Sc-Pd-Ag compound Sc₂PdAg (P4/mmm) | HSE (remark: without LO-TO splitting) | highest zone-center phonon 249 cm⁻¹